Simulation summary

| Formula | System | Functional | Remark | Result |
|---|---|---|---|---|
| monoclinic hafnium oxide | Ta_Hf–Ba_Hf center, charge -2, spin 1/2, about C1 symmetry, nucleus: Hf with 7 O at 2.05 to 2.25 Å, 3.49 Å from the atom with the most spin | HSE06 | hardly checked against measurements for such a metal; the isotropic part lacks core polarization | Hf-177 isotropic HFCC 6.78 MHz; ¹⁷⁷Hf dipolar HFC A_dip (A∥ = A_iso + 2A_dip) -0.26 MHz |
| AlAs (aluminum arsenide) | V_Al–Si_Al center, minimum-energy configuration at every charge state | r2SCAN | not checked against measurements | V_rel (q = -2, EF = VBM) -14.7 Å^3; relaxation volume in charge state -2 with the Fermi level at the conduction band minimum -8.4 Å^3; minimum dE_f/dε over defect orientations for biaxial tensile strain in the (001) plane, q = -2, EF at the VBM 60 meV/%; max. slope of formation energy vs. (001) biaxial tensile strain across orientational variants of the defect, q = -2, EF = VBM 79 meV/%; dE_f/dε for uniaxial stress ∥ [110] (ε > 0 in tension, q = -2, EF = E_VBM, min. over orientations) 26 meV/%; maximum strain derivative of the defect formation energy over orientations, uniaxial tension along [110], charge state -2, Fermi level at the VBM 40 meV/% |
| bare Pt(111) | reaction OMe* + H* → MeOH (ligand's removal by adsorbed hydrogen; following MeOH → OMe* + H*), 1.07 nm² cell | RPBE//r2SCAN+rVV10 | not checked against measurements; its electronic state is in doubt | energy barrier 0.23 eV; reverse activation energy from the adsorbed products 0.92 eV; maximum uphill energy along the full pathway through desorption, from any state to any later one 0.23 eV |
| the gas-phase ligand exchange RhHCl2 + SiH4 → RhH2Cl + SiH3Cl | - | CCSD(T)//ωB97X-D3(BJ) | not checked against measurements; a large T1 diagnostic; its basis overbinds saddles with such heavy atoms, so the barrier is probably too low | enthalpy of activation at 298 K (triplet pathway, from separated reactants) 64.0 kJ mol⁻¹ |
| InGaZnO4 in the amorphous phase | O atom (bonded to 2 In and 1 Ga; 3.50 Å from the defect) at an O vacancy holding one H (charge -1; as H on metal; the missing O was bonded to 3 In and 1 Zn; nearest metals In at 1.7 Å, Zn at 1.7 Å, In at 2.1 Å, In at 2.5 Å and Ga at 3.6 Å) | r2SCAN | such values missed their lab check; a learned potential made the glass; it may ionize in a larger cell; metals trap two of the electrons, and in HSE06 such forms are almost never as stable as charge +1 | oxygen-17 quadrupolar coupling C_Q 4.15 MHz; quadrupole asymmetry parameter η 0.49 |
| amorphous indium-gallium oxide (1:1 In:Ga) | Ga atom (bonded to 4 O; 3.76 Å from the defect) at interstitial H (charge -1; as a hydroxyl; nearest metals Ga at 2.3 Å, In at 2.6 Å, In at 2.7 Å, Ga at 2.7 Å and Ga at 2.7 Å) | HSE06 on r2SCAN geometries | such values missed their lab check; a learned potential made the glass; metals trap two of the electrons, and in HSE06 such forms are almost never as stable as charge +1; includes a lasting rearrangement of the glass; the sign means little, as η is near 1 | ⁷¹Ga quadrupolar coupling constant C_Q 10.9 MHz |
| tetragonal rutile tin dioxide | H_i–Zn_Sn center, charge 0, spin 1/2, about C1 symmetry, nucleus: Sn with 6 O at 2.01 to 2.07 Å, 4.72 Å from the atom with the most spin | r2SCAN on HSE06 geometries | the isotropic part lacks core polarization | a_iso(¹¹⁹Sn) 19.2 MHz; axial component b of the tin-119 hyperfine tensor (A∥ = A_iso + 2b) 0.38 MHz |
| a single In adatom on W(110) | - | PBEsol | the same calculation in r2SCAN+rVV10 missed its lab check on barriers | hopping barrier along the easiest diffusion direction 0.273 eV |
| amorphous gallium-zinc oxide (1:1 Ga:Zn) | O atom (bonded to 1 Ga and 3 Zn; 3.64 Å from the defect) at interstitial H (charge -1; as a hydroxyl; nearest metals Zn at 2.4 Å, Zn at 2.4 Å, Zn at 2.6 Å, Zn at 2.7 Å and Zn at 3.2 Å) | r2SCAN | such values missed their lab check; a learned potential made the glass; metals trap two of the electrons; includes a lasting rearrangement of the glass; the sign means little, as η is near 1 | oxygen-17 quadrupolar coupling C_Q 2.41 MHz; quadrupole asymmetry parameter η 0.92 |
| amorphous gallium-zinc oxide (2:1 Ga:Zn) | O atom (bonded to 1 Ga and 2 Zn; 2.85 Å from the defect) at interstitial H (charge +1; as a hydroxyl; nearest metals Zn at 2.4 Å, Ga at 2.4 Å, Ga at 2.5 Å, Zn at 2.6 Å and Ga at 2.7 Å) | r2SCAN | not checked against measurements; a learned potential made the glass; without the cell's charged background, about 0.2 eV higher per unit of positive charge; with the core hole its sign may differ | ΔEB(O 1s, initial state) with respect to the pristine-film O average -0.52 eV; change in the atom's initial-state O 1s binding energy on introducing the defect 0.08 eV |
| ZnSe (zinc selenide) | Li_Zn–Cl_Se center, q = 0 | r2SCAN | - | mean QTAIM charge q(Zn) of 3 atoms 3.1 Å from the centre of the defect 0.84 e; mean QTAIM charge q(Se) of 3 atoms 3.2 Å from the centre of the defect -0.90 e; mean QTAIM charge q(Zn) of 5 atoms 4.2 Å from the centre of the defect 0.80 e; mean QTAIM charge q(Se) of 3 atoms 4.9 Å from the centre of the defect -0.80 e; mean QTAIM charge q(Zn) of 2 atoms 5.2 Å from the centre of the defect 0.80 e |
| single F atom adsorbed on Au(111) | - | RPBE | the same calculation in r2SCAN+rVV10 missed its lab check on barriers | hopping barrier along the easiest diffusion direction 0.082 eV |